First-principles data

DFT-HSE06 predicts that a threefold-coordinated Ge defect (bonded to three Ge) to which H is added, near the interface of HfO2 on (001)-oriented Ge (0.4 Å into the Ge from interface 1, the upper (001) face of Ge against HfO2) (remark: one site in one model; a lower structure may be missing; not checked against measurements) has a binding energy (positive = bound) relative to interstitial H located 5.3 Å into the Ge, with the Fermi level at the Ge valence band maximum of 1.56 eV, a binding energy Eb vs. H_i located 5.3 Å into the Ge (EF at mid-gap of Ge, positive = bound) of 1.64 eV and a hydrogen binding energy relative to its interstitial position 5.3 Å into the germanium (Fermi energy at the conduction-band minimum of Ge, positive if favourable) of 1.16 eV.